First-principles data

formula, space group, theory, plasma frequency [eV], rms Fermi velocity [×10⁵ m/s], resistivity times mean free path [×10⁻¹⁶ Ω m²], lowest plasma frequency [eV], highest plasma frequency [eV], resistivity times mean free path along best axis [×10⁻¹⁶ Ω m²]
Mn2Fe2Co2GaAl, P-4m2, r2SCAN meta-GGA, 3.22, 2.83, 14.5, 3.17, 3.32, 14.4